Calculated properties

amorphous InGaZnO4, O atom (bonded to 1 In, 1 Ga and 1 Zn; 2.85 Å from the defect) at an O vacancy holding two H (charge +2; as one H on metal and a hydroxyl; the missing O was bonded to 2 In, 1 Ga and 1 Zn; nearest metals In at 2.0 Å, Zn at 2.1 Å, Ga at 2.3 Å, In at 2.8 Å and Zn at 3.2 Å)
functional: r²SCAN
remark: such values missed their lab check; a learned potential made the glass
electric quadrupole coupling constant C_Q of the O-17 nucleus: 4.89 MHz
electric field gradient asymmetry parameter: 0.54